Al(N(CH3)2)(CH3O) adsorbed on Al-terminated D023-ZrAl3(110) / rev-vdW-DF2 / d_min(Al–Zr), adsorbate Al to surface Zr 2.67 angstrom / shortest bond from adsorbate Al to surface Al 2.77 angstrom / d_min(N–Al), adsorbate N to surface Al 2.14 angstrom / d_min(O–Al), adsorbate O to surface Al 2.05 angstrom / d_Al–N of the adsorbed species 1.94 angstrom / d_C–N of the adsorbed species 1.48 angstrom